Calculated properties

compound, space group, system, theory, remark, result
wurtzite GaN, P63mc, "interstitial Ta, in its lowest form at each charge", HSE06, the same atoms are lower as another defect; it may have changed its form; not checked against measurements, "formation energy at -2% (001) biaxial strain relative to the unstrained crystal, charge state +2, Fermi level at the valence band maximum 844 meV"
alpha-quartz silica, P3₂21, "B_Si–As_Si center, minimum-energy configuration at every charge state", HSE06, it may have changed its form; not checked against measurements, change in defect formation energy at -2% biaxial strain in the (001) plane for charge state 0 -143 meV
wurtzite ZnO, P63mc, "vacancy of O next to a vacancy of Zn, in its lowest form at each charge", HSE06, a charge isn't stable at this strain; not checked against measurements, "formation energy at -2% (001) biaxial strain relative to the unstrained crystal, charge state +2, Fermi level at the valence band maximum 346 meV"
HfO2, Pca21, "F on O's site next to interstitial H, in its lowest form at each charge", HSE06, it may have changed its form; not checked against measurements, change in defect formation energy at -2% biaxial strain in the (001) plane for charge state 0 -33 meV